DFT results

- tungsten phosphide (WP₃) (Pnma, #62): DFT (r2SCAN) B0 161 GPa
- DyRuB2 (Pnma), neutral Dy vacancy, Dy-rich: DFT-PBEsol E_f 4.43 eV